Simulation summary

PBEsol run on tetragonal Au4Al3 intermetallic (space group No. 139), (110) surface, 4.9 Å thick film finished: work function = 4.79 eV
LDA run on tetragonal NiZnAs (nickel zinc arsenide) (space group No. 129), (001) surface, 5.5 Å thick film (remark: doubtful) finished: work function = 4.90 eV